hexagonal barium tin nitride Ba₃SnN (P6₃/mmc), V_Sn× center, 30-atom supercell | r2SCAN+rVV10 | average DOS within approximately ±0.4 eV of the Fermi level 0.677 states/eV per atom
tetragonal aluminum iron nickel carbide AlFeNi₂C (P4/mmm) | PBEsol | bulk modulus B_0 217 GPa